Calculations on Ga1 H3 K1 (P21/c) with r2SCAN meta-GGA yield a shear modulus of 7 GPa and a Young's modulus of 18 GPa.